DFT results

wurtzite gallium(III) nitride in P6$_{3}$mc, substitutional Au impurity at the Ga site (AuGa), charge -1, spin 1/2, about C3v symmetry, nucleus: Ga with 4 N at 1.95 to 1.96 Å, 5.19 Å from the atom with the most spin | r2SCAN on HSE06 geometries (remark: the isotropic part lacks core polarization; in a test radical the isotropic part was over 25% off the all-electron value) | isotropic hyperfine parameter a(⁶⁹Ga) -5.93 MHz | dipolar hyperfine coupling T(⁶⁹Ga) (A∥ = A$_{iso}$ + 2T) 0.24 MHz
monoclinic gallium(III) oxide, Ti–Al defect pair (TiGa–AlGa), charge 0, spin 1/2, on the Ga site with 6 O at a mean 2.00 Å and the Ga site with 6 O at a mean 2.00 Å, about C1 symmetry, nucleus: Ga with 4 O at 1.82 to 1.86 Å, 3.33 Å from the atom with the most spin | DD-PBE0 on HSE06 geometries (remark: rough, as it's sensitive to the k-mesh; the isotropic part lacks core polarization) | isotropic hyperfine parameter a(⁶⁹Ga) 39.9 MHz | dipolar hyperfine coupling T(⁶⁹Ga) (A∥ = A$_{iso}$ + 2T) 1.31 MHz